Computed values

compound, symmetry, theory, result
TiNi5, F-43m, DFT (PBEsol), highest zone-centre vibration of the computed cell 464.3 cm⁻¹; Poisson's ratio (Hill average) 0.286; longitudinal speed of sound in a polycrystal 6.577 km/s; transverse speed of sound in a polycrystal 3.602 km/s; elastic Debye temperature 532.6 K
In2BiSbO8, Immm, DFT (PBEsol), highest zone-centre vibration of the computed cell 705.4 cm⁻¹; energy of mixing from InBiO4 and InSbO4 in the Cmmm structure 2.192 meV/atom